Simulation summary

a wurtzite Al₀.₆₇Sc₀.₃₃N(0001) film sandwiched between Ti-terminated TiN(111) electrodes under short-circuit conditions (8 cation planes thick, ordered alloy with zigzag chains of the rarer cation, rock-salt TiN strained to fit the film, single domain, with Y in place of all the outermost cations at its top interface, polarized toward the top interface) was studied in RPBE on r2SCAN+rVV10 geometries (remark: not checked against measurements; the electrode is strained by up to 5.6%; an interface reacted), where its change in electron barrier height at the top interface relative to the stoichiometric interface equals -0.68 eV. Within ωB97M-V/SMD//B3LYP-D4, SiH₂(OH)–GeH₃ + H2O (aqueous Si–Ge cleavage assisted by H₃PO₄, SiGe cluster model) (direct reaction in 1 M etchant without forming an adduct, 3 extra explicit solvent waters) (remark: this method missed its lab check; ωB97M-V's barriers for Ge and SiGe are far above those from measured etch rates) is found to have a Δ‡G at 25 °C (greatest increase from the reactants or any preceding local minimum) of 98.2 kJ mol⁻¹, a log10 of the Eyring rate constant per bond (s⁻¹) at 25 °C and 1 M etchant of -4.4 and a log_10 of the per-bond second-order Eyring rate constant (M⁻¹ s⁻¹) at 25 °C in the dilute limit of -4.4. Within HSE06, the complex formed by C-site S and a missing Si atom in 4H-carborundum (C_h–Si_k site pair, total magnetization 1 μ_B (q = -1) and 0 μ_B (q = -2)) (remark: such energies were too low in their lab check) is found to have a vertical emission energy for radiative capture of an electron by the defect in charge state -1 of 0.50 eV, a vertical photoionisation energy for electron release from charge state -2 of 1.28 eV, an Eem^vert (h⁺ capture, initial q = -2) of 1.86 eV and a vertical absorption energy for exciting a valence band electron to the defect at charge -1 of 2.64 eV. a bilayer of GaSe-type Ga2SeTe (Te-Ga-Ga-Se from the bottom) on ZrSe2 in AbC BccB stacking (stacking listed bottom to top, anions in uppercase, layers strained to a common in-plane lattice constant) was studied in rev-vdW-DF2 (remark: not checked against measurements; rough, as the gap is nearly or fully closed), where its electrostatic potential jump from the vacuum below to the vacuum above equals -8.8 mV, its interlayer shear frequency ωS in the rigid-layer model equals 11.4 cm⁻¹ and its interlayer breathing mode frequency in the rigid-layer approximation equals 27.7 cm⁻¹. Within one-shot HSE06 on r2SCAN+rVV10 orbitals and geometries, a free-standing (101) film of 6 cation layers cut from anatase (I41/amd) TiO2 (2×1 cell, bare, doped with 1 Ba for Ti and 1 O vacancy per 39 Å² cell, dopants in the middle layers) (remark: not checked against measurements; one-shot gaps come out too wide in this compound; the k-mesh can miss a band edge) is found to have an E_vac − E_CBM at the surface with the higher vacuum level of 4.50 eV, an electron affinity (EA) on the lower-vacuum-level side of 4.08 eV and a computed Eg (counting any surface states) of 3.92 eV. N on O's site near the interface of SiO2 on the polar faces of GaN (2.6 Å into the amorphous SiO2 from interface 2, the N face, (000-1), of GaN against SiO2, at a site bonded to 2 Si) was studied in HSE06 (remark: one site in one model; includes a wider rearrangement of the stack; not converged with the cell's size; this method missed its lab check; includes rebonding), where its position of the vertical +2 → +1 level above the top of the valence band of GaN equals 2.50 eV, its lattice relaxation energy following the vertical +2 → +1 transition equals 1.79 eV and its 1D configuration coordinate offset ΔQ, charge states +2/+1 equals 13.9 amu^½ Å. Within LDA, the 8-formula-unit perovskite BaTiO₃ cell containing 1 Al and 1 Nb in place of Ti atoms (Cm symmetry, lowest in energy of the configurations tested, zero-stress cell, axes apc ≤ bpc ≤ cpc, single domain at constant strain and 0 K) (remark: the same calculation in r2SCAN+rVV10 missed its lab check; seems to include a switch that may be irreversible; the cell is polar, so this may be a frozen ferroelectric's response) is found to have a large-signal εr (E ∥ c, ±1 MV/cm) of 168, a P_ind (1 MV/cm, c axis, stiffer polarity) of 6.19 μC cm⁻², an electrostatic energy density stored under a c-axis field of 1 MV/cm in the stiffer sense of 2.83 J/cm³, a ΔPc at 1 MV/cm (E ∥ c, softer sense) of 23.41 μC cm⁻² and a c-axis energy storage density (ESD) at 1 MV/cm for the softer polarity of 3.36 J/cm³. Si substituting for Ta at the (10-11) twin boundary in WC-type TaN (one solute atom per 0.90 nm²) was studied in RPBE (remark: not checked against measurements), where its Rice-Wang ΔW_sep per solute, no solute migration to a better surface site after cleavage (< 0 embrittling) equals -2.16 eV. A free-standing 0.71 nm thick (111) film of scandium trialuminide (space group Pm-3m) (3 layers of atoms, upper face decorated with ordered nitrogen adatoms (3.5 nm⁻²), J ∥ [10-1], T = 300 K) was studied in r2SCAN (remark: not checked against measurements), where its ballistic conductance per width G/W at +0.2 eV relative to the Fermi level equals 3.10 G₀/nm. He trapped at a vacancy of Al in nickel monoaluminide (space group Pm-3m) (He coordinated by 7 Al and 7 Ni, one Ni displaced from its lattice site onto the Al sublattice) was studied in r2SCAN+rVV10 on rescaled r2SCAN geometries (remark: not checked against measurements; the lone vacancy reconstructs, with one Ni atom moved from its own site to a site of Al), where its binding energy Eb between the vacancy and the He interstitial (zero-point vibrations omitted, positive if binding is favourable) equals 3.08 eV and its He–vacancy binding energy (relative to interstitial He, positive for attraction, with r2SCAN ZPE correction) equals 3.08 eV. Zn-site Mo in wurtzite zinc monoxide (charge +3, spin 1/2, about Cs symmetry, nucleus: Zn with 4 O at 1.95 to 2.09 Å, 3.46 Å from the atom with the most spin, mean of 2 alike) was studied in HSE06 (remark: the isotropic part lacks core polarization), where its zinc-67 hyperfine interaction along the principal axis of weakest coupling equals 7.35 MHz, its middle ⁶⁷Zn A-tensor principal value (ordered by magnitude) equals 7.45 MHz and its zinc-67 hyperfine interaction along the principal axis of strongest coupling equals 9.21 MHz. An O atom (bonded to H and O, and to Hf of the surface; donating an H bond to O) of intact adsorbed H2O2 on bare (-111) surface of monoclinic HfO₂ (surface coverage 0.76 nm⁻²) was studied in PBEsol ΔSCF on r2SCAN+rVV10 geometries (remark: not checked against measurements; at best metastable, as a reacted form is lower; less sure, as electrons probably drifted into a level that the hole pulls down), where its O 1s binding energy shift relative to the O atom bonded to H and O in gas-phase H₂O₂ equals -2.59 eV. Within r2SCAN, interstitial W in zirconium disilicide (space group Cmcm) is found to have a Bader charge on W of -0.70 e, a W magnetic moment of 0 μ_B, a defect relaxation volume of 24.9 Å3, a nearest W–Si separation of 2.35 angstrom and a nearest W–Zr separation of 2.89 angstrom. the entrance-channel complex of the gas-phase AlCl₃ + CH₃SH → Al(CH₃S)Cl₂ + HCl protolysis (singlet spin state) was studied in ωB97X-D3(BJ), where its H-Cl internuclear distance for the bond formed in going from reactants to products equals 3.33 angstrom and its Mayer bond order (MBO) of the H–Cl bond created during the reaction equals 0.00. Within G0W0@ωB97X-D3(BJ)//ωB97X-D3(BJ), gaseous Si(allyl)H3 (name: (allyl)silane) is found to have a BE of occupied level 1 (levels counted from the highest, degeneracies grouped) of 9.6 eV, a BE of occupied level 2 (levels counted from the highest, degeneracies grouped) of 12.3 eV, a BE of occupied level 3 (levels counted from the highest, degeneracies grouped) of 12.3 eV, a BE of occupied level 4 (levels counted from the highest, degeneracies grouped) of 12.3 eV, a BE of occupied level 5 (levels counted from the highest, degeneracies grouped) of 13.0 eV and a BE of occupied level 6 (levels counted from the highest, degeneracies grouped) of 14.0 eV. Within r2SCAN+rVV10, an MFM capacitor at V = 0 (film: Pca21 HfO₂ (001), both electrodes: TiB₂ (0001) with Ti termination) (8-cation-layer monodomain film, abrupt interfaces, AlB₂-type TiB₂ electrodes strained to match, cubic fluorite as the polarization reference) (remark: not checked against measurements) is found to have a lower principal value of the electrode's lattice-mismatch strain when fitted to the film (positive if stretched) of -0.5 % and a first principal strain ε1 of the electrode lattice-matched to the film (tension positive) of -0.3 %. A Zn atom (bonded to 3 O; to 4 O without the defect; 2.44 Å from the defect) at an O vacancy (charge 0; the missing O was bonded to 2 Ga and 2 Zn; nearest metals Ga at 1.2 Å, Ga at 1.6 Å, Zn at 2.4 Å, Zn at 2.4 Å and Zn at 3.4 Å) in amorphous gallium-zinc oxide (1:1 Ga:Zn) was studied in r2SCAN (remark: such values missed their lab check; a learned potential made the glass), where its ⁶⁷Zn quadrupole coupling C_Q (eQV_zz/h) equals 51.4 MHz and its EFG asymmetry parameter η equals 0.61. Cleavage on the (111) plane of lead monosulfide (space group Fm-3m) (cleavage between adjacent Pb and S planes spaced 1.73 Å apart) was studied in r2SCAN+rVV10 on r2SCAN geometries (remark: not checked against measurements; may depend on the slab's thickness), where its relaxed W_sep (1×1 cell, total for the two surfaces) equals 2.45 J/m^2 and its unrelaxed work of separation (both surfaces combined) equals 3.31 J/m^2. Within r2SCAN+rVV10, the reaction S(g) → S(surface) on Ag(111) slab, initially bare, with S surface coverage of 13.9 atoms per square nanometre (0.86 nm² surface cell) (remark: this method missed its lab check; a rebuilt layer, which a real surface needn't reach) is found to have a mean differential reaction energy over the range from zero to this coverage of -3.53 eV. the reaction RuCp2* → Ru(Cp)* + (Cp)* on Ru(0001) was studied in optB88-vdW//rev-vdW-DF2 (remark: the same calculation in rev-vdW-DF2 missed its lab check; the saddle is mainly another motion than the bond's breaking), where its transition-state energy relative to the gas-phase reactant equals 0.15 eV. The complex formed by Ga-site Li and Ga-site Sn in monoclinic gallium sesquioxide (charge +1, spin 1, on the Ga site with 4 O at a mean 1.84 Å and the Ga site with 6 O at a mean 2.00 Å, about Cs symmetry, nucleus: O with 3 Ga at 1.85 to 1.96 Å, 2.51 Å from the atom with the most spin, mean of 2 alike) was studied in HSE06, where its net p-electron spin within the atom's projector augmented-wave sphere equals 0.102 electrons. Within PBEsol, Ni on W's site at the ⟨100⟩ edge dislocation in wolfram (space group Im-3m) (b = ⟨100⟩, line direction ⟨011⟩, slip plane (011), defect spacing of 8.9 Å along the line) is found to have a nearest-neighbor distance of Ni in the bulk of 2.71 angstrom and a Löwdin charge of Ni in the bulk of 0.48 e. Rh(cod)Cp adsorbed on Rh(211) precovered with 7.9 O per nm² (1.78 nm² cell, cod: 1,5-cyclooctadiene) was studied in optB88-vdW//rev-vdW-DF2 (remark: the same calculation in rev-vdW-DF2 missed its lab check on clean surfaces), where its formation energy (against Rh(cod)Cp(g)) equals -1.10 eV and its ΔE_ads relative to the clean surface (positive = weaker adsorption) equals 1.97 eV. Within HSE06 ΔSCF on r2SCAN+rVV10 geometries, a C atom (bonded to 3 H and C; 2.7 Å above the adsorbate-free surface's top heavy atom) of intact adsorbed GaEt3 on β-Si₃N₄(0001) (6.0 OH/nm², 6.0 NH/nm²) (surface coverage 0.67 nm⁻²) (remark: not checked against measurements; the surface is metastable, as it has a lower form) is found to have a C 1s chemical shift ΔEb against C with 3 H and one C as neighbours in triethylgallium vapour of -1.04 eV. Within r2SCAN, In-site Os in bixbyite diindium trioxide (space group Ia-3) (indium site having 6 oxygen neighbours, mean distance 2.18 Å, excess of spin-up over spin-down worth 3 μB at charge +2 and 2 μB at charge +1) (remark: such values missed their lab check) is found to have a structural relaxation energy of the q = +2 state from the atomic positions of the q = +1 state of 0.65 eV, a SHR in charge state +2, from the geometry of charge state +1 of 13, an effective vibrational quantum ħΩ at charge +2 along the generalized coordinate Q between charge states +2 and +1 of 43 meV and an effective vibrational quantum ħΩ at charge +1 along the generalized coordinate Q between charge states +2 and +1 of 40 meV. B on Si's site with added H near the interface of pseudomorphic Si0.75Ge0.25 on Si(001) (Si side of interface 1, d = 7.5 Å) was studied in r2SCAN (remark: one site in one model; not checked against measurements), where its Eb vs. free H atom (EF = EV of Si₀.₇₅Ge₀.₂₅, positive when bound) equals 1.87 eV, its binding energy relative to an isolated H atom with the Fermi level at midgap of Si₀.₇₅Ge₀.₂₅ (positive = bound) equals 1.59 eV and its binding energy relative to an isolated H atom with the Fermi level at the conduction band minimum of Si₀.₇₅Ge₀.₂₅ (positive = bound) equals 1.30 eV. A Zn atom (bonded to 4 O at 1.93 to 2.00 Å) in amorphous indium gallium zinc oxide with an atomic ratio of In:Ga:Zn = 1:3:6 (pristine, quenched model 8) was studied in LAK on r2SCAN geometries (remark: such values missed their lab check; a learned potential made the glass), where its ⁶⁷Zn quadrupole coupling C_Q (eQV_zz/h) equals 12.8 MHz. Within rev-vdW-DF2, the band of the Si-O stretch of OH bonded to Hf and Si (one mode per cell) at the reacting site before the step O-HfCl3* + glycol → O-HfCl2(OCH2CH2OH)* + HCl (earlier: HfCl4 binds at O-H and loses Cl as HCl) on α-cristobalite SiO₂(101) with a single-silanol density of 4.9 nm⁻² (cell area 1.6 nm²) (remark: such values missed their lab check in r2SCAN+rVV10; less sure, as it couples to atoms that were held) is found to have a harmonic normal-mode frequency of 799 cm⁻¹. An O atom (of a hydroxyl; neighbours Ga at 1.94 Å (which has 6 O), In at 2.09 Å (4 O); H at 1.002 Å; 1.0 Å from the defect) at interstitial H (charge -1; as a hydroxyl; nearest metals Ga at 2.3 Å, In at 2.6 Å, In at 2.7 Å, Ga at 2.7 Å and Ga at 2.7 Å) in amorphous In-Ga oxide (In:Ga = 1:1) was studied in r2SCAN (remark: such values missed their lab check; a learned potential made the glass; metals trap two of the electrons, and in HSE06 such forms are almost never as stable as charge +1; includes a lasting rearrangement of the glass), where its ¹⁷O quadrupolar coupling constant C_Q equals 6.82 MHz and its EFG asymmetry parameter η equals 0.16. Within PBEsol, elemental iron (space group Im-3m) (pure shear stress on the (123) plane in the [11-1] direction) is found to have an initial shear modulus of 90 GPa. Within LDA, antipolar o-Hf₀.₅Zr₀.₅O₂ (Pbca) with 12.5% Y cation substitution compensated by 3.12% vacancies on the O sublattice (film constrained in plane to the (111) net of the polar phase, biaxially strained by -2%, own lowest-energy orientation, alloy modeled by one Hf₁₄Zr₁₄Y₄O₆₂ SQS) (remark: not checked against measurements) is found to have a ΔE vs. polar Pca21 film of 5.8 meV per formula unit. Within PBE0-D3(BJ)//ωB97X-D3(BJ), the entrance-channel complex of the gas-phase NiClI + HI → NiI₂ + HCl protolysis (triplet state) (remark: not checked against measurements) is found to have an enthalpy relative to the separated reactants at 298 K of -44.5 kJ mol⁻¹.